Formula; Space group; System; Method; Volume [Å³ per atom]
Sr2GeO2Te2; No. 12; under 3 GPa pressure; PBEsol; 21.4
CrCoTe; Cmcm; at 4 GPa; LDA; 16.2
CuAg5; No. 65; -; r²SCAN; 16.4
SrSb4O6Br2; No. 139; +0.75% (001) biaxial strain; rVV10; 18.7